MgRhAuIn (P4mm) by r2SCAN → In 5p electron count per atom (filled states) 2.3, mean energy of the filled indium 5p states measured from the Fermi level -4.02 eV
Na2PtRh2Se6 (C2/m) by r2SCAN → Pt 5d electron count per atom (filled states) 8.4, barycentre of the filled part of the Pt 5d band referenced to the valence band edge Ev -3.69 eV, Rh 4d electron count per atom (filled states) 7.9, barycentre of the filled part of the Rh 4d band referenced to the valence band edge Ev -2.13 eV, Se 4p electron count per atom (filled states) 4.5, barycentre of the filled part of the Se 4p band referenced to the valence band edge Ev -2.94 eV
CuNi2Mn3(PO4)6 (P1) by r²SCAN+U → Cu 3d electron count per atom (filled states) 9.1, barycentre of the filled part of the Cu 3d band referenced to the valence band edge Ev -3.25 eV, Ni 3d electron count per atom (filled states) 8.2, barycentre of the filled part of the Ni 3d band referenced to the valence band edge Ev -3.51 eV, Mn 3d electron count per atom (filled states) 4.8, barycentre of the filled part of the Mn 3d band referenced to the valence band edge Ev -5.18 eV
MgInSn2 (P4/mmm) by r2SCAN → In 5s electron count per atom (filled states) 1.5, mean energy of the filled indium 5s states measured from the Fermi level -4.14 eV, In 5p electron count per atom (filled states) 1.5, mean energy of the filled indium 5p states measured from the Fermi level -4.24 eV, Sn 5s electron count per atom (filled states) 1.7, mean energy of the filled tin 5s states measured from the Fermi level -6.79 eV
Ba2YB18 (P4/mmm) by r2SCAN → Ba 5p electron count per atom (filled states) 5.9, mean energy of the filled barium 5p states measured from the Fermi level -12.94 eV, Y 4d electron count per atom (filled states) 1.5, mean energy of the filled yttrium 4d states measured from the Fermi level -4.27 eV, B 2p electron count per atom (filled states) 2.5, mean energy of the filled boron 2p states measured from the Fermi level -5.20 eV
C9H13CuIN9S3 (P-1) by r²SCAN+rVV10 → H 1s electron count per atom (filled states) 0.6, barycentre of the filled part of the H 1s band referenced to the valence band edge Ev -7.17 eV, S 3p electron count per atom (filled states) 4.1, barycentre of the filled part of the S 3p band referenced to the valence band edge Ev -4.07 eV, I 5p electron count per atom (filled states) 5.7, barycentre of the filled part of the I 5p band referenced to the valence band edge Ev -1.16 eV
Sc2RuGe (P4/mmm) by r2SCAN → Sc 3d electron count per atom (filled states) 1.9, mean energy of the filled scandium 3d states measured from the Fermi level -2.24 eV, Ru 4d electron count per atom (filled states) 7.5, mean energy of the filled ruthenium 4d states measured from the Fermi level -2.22 eV, Ge 4s electron count per atom (filled states) 1.5, mean energy of the filled germanium 4s states measured from the Fermi level -8.98 eV
C18H14ClNO2 (P21) by r²SCAN+rVV10 → C 2p electron count per atom (filled states) 2.7, barycentre of the filled part of the C 2p band referenced to the valence band edge Ev -4.70 eV, H 1s electron count per atom (filled states) 0.7, barycentre of the filled part of the H 1s band referenced to the valence band edge Ev -5.57 eV, O 2p electron count per atom (filled states) 4.4, barycentre of the filled part of the O 2p band referenced to the valence band edge Ev -3.79 eV
C2HAgN4O2 (P21/c) by r²SCAN+rVV10 → Ag 4d electron count per atom (filled states) 9.8, barycentre of the filled part of the Ag 4d band referenced to the valence band edge Ev -1.69 eV, C 2p electron count per atom (filled states) 2.2, barycentre of the filled part of the C 2p band referenced to the valence band edge Ev -5.61 eV, O 2p electron count per atom (filled states) 4.4, barycentre of the filled part of the O 2p band referenced to the valence band edge Ev -4.23 eV
YbPdGa2 (Cmcm) by r2SCAN → Ga 4s electron count per atom (filled states) 1.0, mean energy of the filled gallium 4s states measured from the Fermi level -6.62 eV, Ga 4p electron count per atom (filled states) 2.1, mean energy of the filled gallium 4p states measured from the Fermi level -2.89 eV
SrMg5Ge2 (Immm) by r2SCAN → Ge 4s electron count per atom (filled states) 1.8, mean energy of the filled germanium 4s states measured from the Fermi level -8.66 eV, Ge 4p electron count per atom (filled states) 4.5, mean energy of the filled germanium 4p states measured from the Fermi level -2.59 eV
CaCuTi(PO4)3 (R3c) by r2SCAN → Cu 3d electron count per atom (filled states) 8.8, barycentre of the filled part of the Cu 3d band referenced to the valence band edge Ev -3.61 eV, Ti 3d electron count per atom (filled states) 1.9, barycentre of the filled part of the Ti 3d band referenced to the valence band edge Ev -4.28 eV, P 3p electron count per atom (filled states) 1.0, barycentre of the filled part of the P 3p band referenced to the valence band edge Ev -5.27 eV
HfV2Ru5B2 (P4/mbm) by r2SCAN → B 2p electron count per atom (filled states) 2.4, mean energy of the filled boron 2p states measured from the Fermi level -4.47 eV
La3FeC4 (C2/m) by r2SCAN → C 2p electron count per atom (filled states) 3.1, mean energy of the filled carbon 2p states measured from the Fermi level -4.58 eV
Co12P7 (P-6) by r2SCAN → Co 3d electron count per atom (filled states) 8.0, mean energy of the filled cobalt 3d states measured from the Fermi level -2.30 eV, P 3p electron count per atom (filled states) 3.7, mean energy of the filled phosphorus 3p states measured from the Fermi level -5.85 eV
ScHf2Ga9 (P4/mmm) by r2SCAN → Sc 3d electron count per atom (filled states) 2.1, mean energy of the filled scandium 3d states measured from the Fermi level -2.51 eV, Hf 5d electron count per atom (filled states) 3.3, mean energy of the filled hafnium 5d states measured from the Fermi level -3.18 eV, Ga 4s electron count per atom (filled states) 1.1, mean energy of the filled gallium 4s states measured from the Fermi level -6.78 eV